When cubic ZnCu2Zr (Fm-3m) is calculated with linear response in r2SCAN, the λe-ph is 0.34.
We ran linear response in r2SCAN on orthorhombic ZrSc2N3 (Immm) and found that its λe-ph is 0.35.
We ran linear response in r2SCAN on Sc2Rh3In (P-3m1) and found that its λe-ph is 0.07.
We ran linear response in r2SCAN on orthorhombic In5Mg7 (Cmmm) (spin-orbit: if heavy) and found that its λe-ph is 0.42.
When monoclinic TaTi5N6 (C2/m) is calculated with linear response in r2SCAN, the λe-ph is 0.99.
We ran linear response in r2SCAN on tetragonal In4PdMg (I4/mcm) and found that its λe-ph is 0.53.
We ran linear response in r2SCAN on Sc2SbO (Pmmn) and found that its λe-ph is 0.38.
When orthorhombic PtHo2 (Pnma) is calculated with linear response in r2SCAN, the λe-ph is 0.49.
We ran linear response in r2SCAN on orthorhombic GaTi3O (Cmcm) and found that its λe-ph is 0.55.
We ran linear response in r2SCAN on cubic AgCu4Hf (F-43m) and found that its λe-ph is 0.42.
We ran linear response in r2SCAN on rhombohedral ZnSc2S (R-3m) (spin-orbit: if heavy) and found that its λe-ph is 0.45.
We ran linear response in r2SCAN on rhombohedral PtLa2 (R-3m) and found that its λe-ph is 0.718.
We ran linear response in r2SCAN on orthorhombic CoNdSi2 (Cmcm) and found that its λe-ph is 0.59.
We ran linear response in r2SCAN on L12 zirconium trialuminide (spin-orbit: if heavy) and found that its λe-ph is 0.40.
When Ni5InAl4 (P4/mmm) is calculated with linear response in r2SCAN, the λe-ph is 0.29.
When tetragonal In2TiZr9 (P4/mmm) is calculated with linear response in PBEsol, the λe-ph is 0.70.